According to DFT (r2SCAN), an O atom (bonded to 1 In, 1 Ga and 1 Zn; 2.94 Å from the defect) at an O vacancy holding one H (charge +1; as H on metal; the missing O was bonded to 2 In, 1 Ga and 1 Zn; nearest metals Ga at 1.7 Å, In at 2.4 Å, Zn at 2.6 Å, In at 2.8 Å and Zn at 3.2 Å) in amorphous-phase InGaZnO$_4$ (remark: such values missed their lab check; a learned potential made the glass) has a ¹⁷O quadrupole coupling C_Q (eQV_zz/h) of 5.77 MHz and an asymmetry parameter η of the electric field gradient tensor of 0.40.